Computed values

1. gas-phase proton-transfer reaction MoCl4 + HCOOH → Mo(HCOO)Cl3 + HCl: ωB97M-V//ωB97X-D3(BJ) (remark: this method missed its lab check on activation energies) activation enthalpy at 298 K relative to the separated reactants on the triplet surface 14.5 kJ mol⁻¹
2. the gas-phase reaction InCl2(OMe) → InHCl2 + HCHO: ωB97M(2)//PBE0-D3(BJ) (remark: not checked against measurements) enthalpy of activation, ΔH‡, at T = 298 K for one step 139.4 kJ mol⁻¹
3. gas-phase reaction GeH3(NHMe) → GeH2 + MeNH2: CCSD(T)//PBE0-D3(BJ) (remark: not checked against measurements) enthalpy of activation, ΔH‡, at T = 298 K for one step 227.1 kJ mol⁻¹
4. the gas-phase reaction Ir(acac)(CO)2 + H2 → IrH(CO)2 + Hacac, acac: acetylacetonato: ωB97M-V//PBE0-D3(BJ) (remark: not checked against measurements; the saddle lies below the separated products; oxidative addition wasn't searched) apparent enthalpy barrier of the single step at 298 K, relative to infinitely separated reactants 129.6 kJ mol⁻¹, Gibbs free energy of activation at 298 K and 1 bar (one step, relative to separated reactants) 159 kJ mol⁻¹, Gibbs free energy of activation at 500 K and 1 bar (one step, relative to separated reactants) 181 kJ mol⁻¹, Gibbs free energy of activation at 700 K and 1 bar (one step, relative to separated reactants) 203 kJ mol⁻¹
5. gas-phase reaction Al(EtCp)Cl2 → AlHCl2 + cyclo[C(CHCH3)CHCHCHCH]: PBE0-D3(BJ) (remark: the same calculation in ωB97M-V missed its lab check on main-group barriers; the saddle lies below the separated products; a bond opens before this saddle, over an unknown barrier) ΔH‡ at 298 K for one step 187.0 kJ mol⁻¹, entropy of activation at 298 K and 1 bar for a single step -3 J/(mol K)
6. gas-phase reaction Rh(C5Me5)(cod) + NH3 → Rh(NH2)(cod) + C5Me5H, cod: 1,5-cyclooctadiene: ωB97M(2)//PBE0-D3(BJ) (remark: not checked against measurements; the saddle lies below the separated products; the barrier from the reactants' complex may be much higher) apparent enthalpy barrier of the single step at 298 K, relative to infinitely separated reactants 199.3 kJ mol⁻¹
7. the gas-phase oxidative addition MoCp(CO)(NO) + HCl → MoHCpCl(CO)(NO): PW6B95-D3(BJ)//ωB97X-D3(BJ) (ωB97X-V for some structures) (remark: the same calculation in ωB97M-V missed its lab check on activation energies) 298 K activation enthalpy for the singlet channel measured from the separated-reactant asymptote -62.8 kJ mol⁻¹
8. silylation channel of the gas-phase SiH2Cl2 + SiH4 reaction leading to SiH3SiH2Cl + HCl: r2SCAN-D4//ωB97X-D3(BJ) (remark: not checked against measurements) 298 K activation enthalpy for the singlet channel measured from the separated-reactant asymptote 208.1 kJ mol⁻¹
9. homogeneous gas reaction in which TaF5 and SiH2Cl2 swap ligands to yield TaHF4 and SiHCl2F: r2SCAN-D4//ωB97X-D3(BJ) (remark: not checked against measurements) 298 K activation enthalpy for the singlet channel measured from the separated-reactant asymptote 56.2 kJ mol⁻¹
10. gas-phase reaction MoO2Br2 + Si(OCH3)(OSiH3)3 → MoO2(OSi(OSiH3)3)Br + CH3Br, second reactant: a molecular model of a methoxy group; surface modeled: silica: PW6B95-D3(BJ)//ωB97X-D3(BJ) (remark: not checked against measurements) 298 K activation enthalpy for the singlet channel measured from the separated-reactant asymptote 174.6 kJ mol⁻¹
11. oxo-transfer reaction RuO4 + CO → RuO3 + CO2 in the gas phase: PBE0-D3(BJ)//ωB97X-D3(BJ) (remark: the same calculation in ωB97M-V missed its lab check on activation energies; spin-contaminated; a far lower saddle may exist) 298 K activation enthalpy for the singlet channel measured from the separated-reactant asymptote 87.2 kJ mol⁻¹
12. gas-phase reaction MoH6 + NH3 → MoH5(NH2) + H2: ωB97M-V//PBE0-D3(BJ) (remark: not checked against measurements; the reactants first form a complex; the barrier from the reactants' complex may be much higher) apparent enthalpy barrier of the single step at 298 K, relative to infinitely separated reactants -17.2 kJ mol⁻¹, Gibbs free energy of activation at 298 K and 1 bar (one step, relative to separated reactants) 22 kJ mol⁻¹, Gibbs free energy of activation at 500 K and 1 bar (one step, relative to separated reactants) 48 kJ mol⁻¹, Gibbs free energy of activation at 700 K and 1 bar (one step, relative to separated reactants) 74 kJ mol⁻¹
13. gas-phase reaction BH2(NiPr2) → BH3 + iPrN=CMe2: CCSD(T)//PBE0-D3(BJ) (remark: not checked against measurements; the saddle lies below the separated products) enthalpy of activation, ΔH‡, at T = 298 K for one step 193.3 kJ mol⁻¹
14. the gas-phase reaction GeCl4 + HF → GeFCl3 + HCl: PBE0-D3(BJ) (remark: not checked against measurements; the barrier from the reactants' complex may be much higher) apparent enthalpy barrier of the single step at 298 K, relative to infinitely separated reactants 107.9 kJ mol⁻¹, entropic term ΔS‡ of the one-step barrier at 298 K and 1 bar, measured from separated reactants -128 J/(mol K)
15. gas-phase proton-transfer reaction SiH2Cl2 + HCl → SiHCl3 + H2: ωB97M-V//ωB97X-D3(BJ) (remark: this method missed its lab check on activation energies) 298 K activation enthalpy for the singlet channel measured from the separated-reactant asymptote 153.4 kJ mol⁻¹
16. gas-phase reaction SiBr2(CH3)2 → SiBr(CH2)(CH3) + HBr: rev-vdW-DF2//PBE0-D3(BJ) (remark: the same calculation in ωB97M-V missed its lab check on main-group barriers; the saddle lies below the separated products) ΔH‡ at 298 K for one step 271.9 kJ mol⁻¹
17. gas-phase reaction HfCp2(OtBu)2 → HfCp2(OH)(OtBu) + Me2C=CH2: PBE0-D3(BJ) (remark: not checked against measurements) enthalpy of activation, ΔH‡, at T = 298 K for one step 245.3 kJ mol⁻¹, ΔS‡ (298 K, 1 bar), one step -1 J/(mol K)
18. gas-phase reaction NbF5 + H2 → NbHF4 + HF: CCSD(T)//PBE0-D3(BJ) (remark: not checked against measurements) apparent enthalpy barrier of the single step at 298 K, relative to infinitely separated reactants 152.0 kJ mol⁻¹
19. gas-phase reaction Pt(CH2CHCH2)2 → PtH(CH2CHCH2) + CH2CCH2: ωB97M(2)//PBE0-D3(BJ) (remark: the same calculation in ωB97M-V missed its lab check on main-group barriers; the saddle lies below the separated products; a bond opens before this saddle, over an unknown barrier) ΔH‡ at 298 K for one step 136.6 kJ mol⁻¹
20. gas-phase H2O activation by Rh(CH2CHCH2)(CO) through oxidative addition to yield RhH(CH2CHCH2)(OH)(CO): r2SCAN-D4//ωB97X-D3(BJ) (remark: the same calculation in ωB97M-V missed its lab check on activation energies) 298 K activation enthalpy for the singlet channel measured from the separated-reactant asymptote 14.7 kJ mol⁻¹
21. the gas-phase reaction CdH2 → Cd + H2: ωB97M(2)//ωB97M-V (remark: not checked against measurements) enthalpy of activation, ΔH‡, at T = 298 K for one step 311.3 kJ mol⁻¹
22. gas-phase abstraction reaction of MoO2F2 with SiH3 to give MoO2F and SiH3F: ωB97M-V//ωB97X-D3(BJ) (remark: this method missed its lab check on activation energies; a far lower saddle may exist) activation enthalpy ΔH‡ at 298 K for the doublet pathway from isolated reactants -14.1 kJ mol⁻¹
23. the gas-phase protolysis Rh(acac)(cod) + HI → Rh(cod)I + Hacac, Hacac: acetylacetone (enol), acac: acetylacetonate, cod: 1,5-cyclooctadiene: ωB97M-V//ωB97X-D3(BJ) (remark: this method missed its lab check on activation energies; the saddle lies below the separated products) 298 K activation enthalpy for the singlet channel measured from the separated-reactant asymptote 3.5 kJ mol⁻¹
24. the gas-phase ligand exchange TiF4 + Si2H6 → TiHF3 + SiH3SiH2F: r2SCAN-D4//ωB97X-D3(BJ) (remark: not checked against measurements) 298 K activation enthalpy for the singlet channel measured from the separated-reactant asymptote 102.7 kJ mol⁻¹
25. gas-phase abstraction Pt(MeCp)(CH3)3 + NH2 → Pt(cyclo[C(CH2)CHCHCHCH])(CH3)3 + NH3: PW6B95-D3(BJ)//ωB97X-D3(BJ) (remark: the same calculation in ωB97M-V missed its lab check on activation energies) activation enthalpy ΔH‡ at 298 K for the doublet pathway from isolated reactants 16.8 kJ mol⁻¹
26. the gas-phase addition Mo((CH3)3CN)2(N(CH3)2)2 + H2O → Mo((CH3)3CNH)((CH3)3CN)(N(CH3)2)2(OH): PW6B95-D3(BJ)//ωB97X-D3(BJ) (remark: not checked against measurements) 298 K activation enthalpy for the singlet channel measured from the separated-reactant asymptote 44.7 kJ mol⁻¹
27. the gas-phase reaction ZnH(NEtMe) → ZnH(NHMe) + C2H4: CCSD(T)//PBE0-D3(BJ) (remark: not checked against measurements) enthalpy of activation, ΔH‡, at T = 298 K for one step 267.9 kJ mol⁻¹
28. gas-phase reaction P(tBu)3 → PH(tBu)2 + Me2C=CH2: ωB97M-V//PBE0-D3(BJ) (remark: not checked against measurements) enthalpy of activation, ΔH‡, at T = 298 K for one step 287.1 kJ mol⁻¹, ΔG^‡ for one step at 298 K, 1 bar 282 kJ mol⁻¹, ΔG^‡ for one step at 500 K, 1 bar 278 kJ mol⁻¹, ΔG^‡ for one step at 700 K, 1 bar 275 kJ mol⁻¹
29. gas-phase reaction GeH3(NH2) → GeH2 + NH3: ωB97M-V//PBE0-D3(BJ) (remark: not checked against measurements) enthalpy of activation, ΔH‡, at T = 298 K for one step 238.3 kJ mol⁻¹, ΔG^‡ for one step at 298 K, 1 bar 237 kJ mol⁻¹, ΔG^‡ for one step at 500 K, 1 bar 237 kJ mol⁻¹, ΔG^‡ for one step at 700 K, 1 bar 237 kJ mol⁻¹
30. the gas-phase ligand exchange VOCl3 + Si2H6 → VH(O)Cl2 + SiH3SiH2Cl: CCSD(T)//ωB97X-D3(BJ) (remark: not checked against measurements; its basis overbinds saddles with such heavy atoms, so the barrier is probably too low) 298 K activation enthalpy for the singlet channel measured from the separated-reactant asymptote 96.5 kJ mol⁻¹
31. vapor-phase reaction of Ir(acac)(CO)2 with Si2H6 to form the oxidative-addition product Ir(SiH3)2(acac)(CO)2, acac: acetylacetonate: PW6B95-D3(BJ)//ωB97X-D3(BJ) (remark: the same calculation in ωB97M-V missed its lab check on activation energies) 298 K activation enthalpy for the singlet channel measured from the separated-reactant asymptote 72.5 kJ mol⁻¹
32. gas-phase reaction Mo(NtBu)2(StBu)2 + NH3 → Mo(NtBu)2(NH2)(StBu) + tBuSH: r2SCAN-D4//PBE0-D3(BJ) (remark: not checked against measurements; the barrier from the reactants' complex may be much higher) apparent enthalpy barrier of the single step at 298 K, relative to infinitely separated reactants 87.4 kJ mol⁻¹